Crystal & Space group & Case & Theory & Remark & Result \\
\hline
orthorhombic Cu2GeSe3 & Imm2 & - & PBEsol & - & electronic density of states near the Fermi level (within about 0.2 eV) 0.156 states/eV per atom \\
HfZrC2 & R-3m & (11-20) surface, 6.6 Å film & PBE & doubtful & electronic density of states near the Fermi level (within about 0.2 eV) 0.244 states/eV per atom \\
CoRuSi2 & P4/mmm, #123 & - & WC & - & electronic density of states near the Fermi level (within about 0.2 eV) 0.435 states/eV per atom; average Fermi velocity 4.107 10⁵ m/s \\
TiGeSi & F222, #22 & (110) surface, slab thickness = 6.3 Å & PBEsol & - & electronic density of states near the Fermi level (within about 0.2 eV) 0.475 states/eV per atom \\